Simulation summary

Within RPBE at r2SCAN's lattice, the oxygen-oxygen pair (O_{C}–O_{C}) in cubic diamond (C) (charge -2, C2h symmetry, atom: the other of the defect's two O, with 2 C as neighbours) is found to have a single-atom (Einstein) wavenumber (stiffest axis, with all other atoms held) of 948 cm-1.
The hydrogen-boron pair (H_{i}–B_{Be}) in wurtzite BeO (charge 0, Cs symmetry, atom: the defect's H, with 1 B and 2 Be as neighbours) was studied in r2SCAN meta-GGA, where its single-atom (Einstein) wavenumber (stiffest axis, with all other atoms held) equals 2924 cm-1, its single-atom (Einstein) wavenumber (middle axis, with all other atoms held) equals 1796 cm-1 and its single-atom (Einstein) wavenumber (softest axis, with all other atoms held) equals 1636 cm-1.
The zinc-nitrogen pair (Zn_{Ga}–N_{O}) in monoclinic Ga2O3 (charge +3, at a 4-fold site of Ga and a 3-fold site of O, C1 but nearly Cs symmetry, atom: the defect's N, with 2 O as neighbours) was studied in r2SCAN meta-GGA, where its single-atom (Einstein) wavenumber (stiffest axis, with all other atoms held) equals 837 cm-1, its single-atom (Einstein) wavenumber (middle axis, with all other atoms held) equals 641 cm-1 and its single-atom (Einstein) wavenumber (softest axis, with all other atoms held) equals 371 cm-1.
Within r2SCAN meta-GGA, the hydrogen-tungsten pair (H_{i}–W_{Hf}) in monoclinic HfO2 [P2_1/c] (charge 0, C1 symmetry, atom: the defect's H, with 1 W and 1 Hf as neighbours) is found to have a single-atom (Einstein) wavenumber (stiffest axis, with all other atoms held) of 2149 cm-1, a single-atom (Einstein) wavenumber (middle axis, with all other atoms held) of 1236 cm-1 and a single-atom (Einstein) wavenumber (softest axis, with all other atoms held) of 1040 cm-1.
Within r2SCAN meta-GGA, P on Si's site in ZrSiO4 [I41/amd] (charge +1, D2d symmetry, atom: the defect's P, with 4 O as neighbours) is found to have a single-atom (Einstein) wavenumber (stiffest axis, with all other atoms held) of 805 cm-1, a single-atom (Einstein) wavenumber (middle axis, with all other atoms held) of 705 cm-1 and a single-atom (Einstein) wavenumber (softest axis, with all other atoms held) of 704 cm-1.
Within r2SCAN meta-GGA, Na on In's site in bixbyite In2O3 [Ia-3] (charge -2, S6 symmetry, atom: the defect's Na, with 6 O as neighbours) is found to have a single-atom (Einstein) wavenumber (stiffest axis, with all other atoms held) of 265 cm-1, a single-atom (Einstein) wavenumber (middle axis, with all other atoms held) of 264 cm-1 and a single-atom (Einstein) wavenumber (softest axis, with all other atoms held) of 192 cm-1.
Within r2SCAN meta-GGA, the hydrogen-beryllium pair (H_{i}–Be_{B}) in cubic BAs [F-43m] (charge 0, Cs symmetry, atom: the defect's H, with 1 Be and 1 As as neighbours) is found to have a single-atom (Einstein) wavenumber (stiffest axis, with all other atoms held) of 1811 cm-1, a single-atom (Einstein) wavenumber (middle axis, with all other atoms held) of 1176 cm-1 and a single-atom (Einstein) wavenumber (softest axis, with all other atoms held) of 533 cm-1.
Within r2SCAN meta-GGA, C on B's site next to C on N's site in BN [F-43m] (charge 0, C3v symmetry, atom: one of the defect's two C, with 1 C and 3 B as neighbours) is found to have a single-atom (Einstein) wavenumber (stiffest axis, with all other atoms held) of 1009 cm-1, a single-atom (Einstein) wavenumber (middle axis, with all other atoms held) of 1007 cm-1 and a single-atom (Einstein) wavenumber (softest axis, with all other atoms held) of 1005 cm-1.
Within HSE06 at r2SCAN's lattice, the vacancy-fluorine pair (Va_{N}–F_{O}) in sinoite (Si2N2O) (charge -1, C1 symmetry, atom: the defect's F, with 1 Si as neighbours) is found to have a single-atom (Einstein) wavenumber (stiffest axis, with all other atoms held) of 566 cm-1.
The silicon-silicon pair (Si_{Ga}–Si_{Ga}) in 3C-GaP (charge 0, Cs symmetry, atom: the defect's Si with the shorter distance to its nearest P, with 3 P and 1 Si as neighbours) was studied in r2SCAN meta-GGA (remark: the structure may be metastable in r2SCAN), where its single-atom (Einstein) wavenumber (stiffest axis, with all other atoms held) equals 402 cm-1, its single-atom (Einstein) wavenumber (middle axis, with all other atoms held) equals 388 cm-1 and its single-atom (Einstein) wavenumber (softest axis, with all other atoms held) equals 200 cm-1.
Within r2SCAN meta-GGA, S on C's site next to interstitial F in 4H-SiC [P63mc] (4H polytype, charge 0, Cs symmetry, atom: the defect's F, with 3 Si, 1 S and 4 C as neighbours) is found to have a single-atom (Einstein) wavenumber (stiffest axis, with all other atoms held) of 465 cm-1, a single-atom (Einstein) wavenumber (middle axis, with all other atoms held) of 445 cm-1 and a single-atom (Einstein) wavenumber (softest axis, with all other atoms held) of 432 cm-1.
Within PBEsol at r2SCAN's lattice, As on N's site next to F on N's site in wurtzite GaN [P63mc] (charge +2, Cs symmetry, atom: the defect's F, with 4 Ga as neighbours) is found to have a single-atom (Einstein) wavenumber (stiffest axis, with all other atoms held, 72-site cell, one k-point) of 260 cm-1.
Within r2SCAN meta-GGA, the carbon-aluminum pair (C_{O}–Al_{Zr}) in monoclinic ZrO2 [P2_1/c] (charge +1, at a 3-fold site of O, C1 symmetry, atom: the defect's C, with 2 O, 1 Al and 1 Zr as neighbours) is found to have a single-atom (Einstein) wavenumber (stiffest axis, with all other atoms held) of 867 cm-1, a single-atom (Einstein) wavenumber (middle axis, with all other atoms held) of 660 cm-1 and a single-atom (Einstein) wavenumber (softest axis, with all other atoms held) of 539 cm-1.
The lithium-gold pair (Li_{i}–Au_{Si}) in diamond cubic Si [Fd-3m] (charge 0, C3v symmetry, atom: the defect's Li, with 9 Si and 1 Au as neighbours) was studied in PBEsol at r2SCAN's lattice (remark: the ground state's spin is unsure), where its single-atom (Einstein) wavenumber (stiffest axis, with all other atoms held, 64-site cell, one k-point) equals 430 cm-1.
Nitrogen at the selenium position in zinc-blende ZnSe [F-43m] (charge -1, Td symmetry, atom: the defect's N, with 4 Zn as neighbours) was studied in r2SCAN meta-GGA, where its single-atom (Einstein) wavenumber (stiffest axis, with all other atoms held) equals 523 cm-1, its single-atom (Einstein) wavenumber (middle axis, with all other atoms held) equals 523 cm-1 and its single-atom (Einstein) wavenumber (softest axis, with all other atoms held) equals 523 cm-1.
The sulfur-boron pair (S_{N}–B_{Al}) in w-AlN (charge +1, Cs symmetry, atom: the defect's B, with 3 N and 1 S as neighbours) was studied in HSE06 at r2SCAN's lattice, where its single-atom (Einstein) wavenumber (stiffest axis, with all other atoms held) equals 709 cm-1.
The nitrogen-aluminum pair (N_{O}–Al_{Sn}) in rutile SnO2 [P4_2/mnm] (charge +4, C1 symmetry, atom: the defect's Al, with 4 O as neighbours) was studied in r2SCAN meta-GGA (remark: the defect has a further local mode, which wasn't calculated), where its single-atom (Einstein) wavenumber (stiffest axis, with all other atoms held) equals 601 cm-1, its single-atom (Einstein) wavenumber (middle axis, with all other atoms held) equals 538 cm-1 and its single-atom (Einstein) wavenumber (softest axis, with all other atoms held) equals 382 cm-1.
F on S's site next to O on S's site in 2H-MoS2 [P63/mmc] (2H polytype, at the measured lattice, charge +1, C3v symmetry, atom: the defect's O, with 3 Mo and 1 F as neighbours) was studied in r2SCAN meta-GGA, where its single-atom (Einstein) wavenumber (stiffest axis, with all other atoms held) equals 520 cm-1, its single-atom (Einstein) wavenumber (middle axis, with all other atoms held) equals 492 cm-1 and its single-atom (Einstein) wavenumber (softest axis, with all other atoms held) equals 490 cm-1.
The fluorine-aluminum pair (F_{O}–Al_{Sc}) in C-type Sc2O3 (charge 0, C1 symmetry, atom: the defect's Al, with 5 O and 1 F as neighbours) was studied in r2SCAN meta-GGA, where its single-atom (Einstein) wavenumber (stiffest axis, with all other atoms held) equals 430 cm-1, its single-atom (Einstein) wavenumber (middle axis, with all other atoms held) equals 389 cm-1 and its single-atom (Einstein) wavenumber (softest axis, with all other atoms held) equals 350 cm-1.
Within r2SCAN meta-GGA, C on O's site next to Y on Al's site in α-Al2O3 [R-3c] (charge +3, C1 symmetry, atom: the defect's C, with 2 O, 2 Al and 1 Y as neighbours) is found to have a single-atom (Einstein) wavenumber (stiffest axis, with all other atoms held) of 962 cm-1, a single-atom (Einstein) wavenumber (middle axis, with all other atoms held) of 790 cm-1 and a single-atom (Einstein) wavenumber (softest axis, with all other atoms held) of 530 cm-1.
Nb on W's site next to P on Se's site in 2H-WSe2 [P63/mmc] (2H polytype, at the measured lattice, charge 0, Cs symmetry, atom: the defect's P, with 2 W and 1 Nb as neighbours) was studied in r2SCAN meta-GGA, where its single-atom (Einstein) wavenumber (stiffest axis, with all other atoms held) equals 356 cm-1, its single-atom (Einstein) wavenumber (middle axis, with all other atoms held) equals 344 cm-1 and its single-atom (Einstein) wavenumber (softest axis, with all other atoms held) equals 325 cm-1.
The silicon-gallium pair (Si_{Ge}–Ga_{Ge}) in α-Ge (at the measured lattice, charge -1, C3v symmetry, atom: the defect's Si, with 1 Ga and 3 Ge as neighbours) was studied in r2SCAN meta-GGA, where its single-atom (Einstein) wavenumber (stiffest axis, with all other atoms held) equals 354 cm-1, its single-atom (Einstein) wavenumber (middle axis, with all other atoms held) equals 344 cm-1 and its single-atom (Einstein) wavenumber (softest axis, with all other atoms held) equals 344 cm-1.
The boron-arsenic pair (B_{Ga}–As_{Ga}) in zinc-blende GaAs [F-43m] (charge +1, Cs symmetry, atom: the defect's B, with 4 As as neighbours) was studied in r2SCAN meta-GGA, where its single-atom (Einstein) wavenumber (stiffest axis, with all other atoms held) equals 485 cm-1, its single-atom (Einstein) wavenumber (middle axis, with all other atoms held) equals 482 cm-1 and its single-atom (Einstein) wavenumber (softest axis, with all other atoms held) equals 474 cm-1.
P on Si's site next to Ti on Si's site in β-Si3N4 [P63/m] (charge -2, C1 symmetry, atom: the defect's P, with 3 N as neighbours) was studied in r2SCAN meta-GGA, where its single-atom (Einstein) wavenumber (stiffest axis, with all other atoms held) equals 548 cm-1, its single-atom (Einstein) wavenumber (middle axis, with all other atoms held) equals 477 cm-1 and its single-atom (Einstein) wavenumber (softest axis, with all other atoms held) equals 418 cm-1.
Within RPBE at r2SCAN's lattice, a sulfur-on-zinc antisite defect in sphalerite (ZnS) (charge 0, C3v symmetry, atom: the defect's S, with 3 S as neighbours) (remark: the structure may be metastable in r2SCAN; the structure changed as it relaxed; may depend on the cell's size and k-points) is found to have a single-atom (Einstein) wavenumber (stiffest axis, with all other atoms held) of 250 cm-1.
The hydrogen-vacancy pair (H_{i}–Va_{O}) in quartz-type GeO2 (charge +1, C1 symmetry, atom: the defect's H, with 1 O as neighbours) was studied in r2SCAN meta-GGA, where its single-atom (Einstein) wavenumber (stiffest axis, with all other atoms held) equals 3108 cm-1, its single-atom (Einstein) wavenumber (middle axis, with all other atoms held) equals 1221 cm-1 and its single-atom (Einstein) wavenumber (softest axis, with all other atoms held) equals 702 cm-1.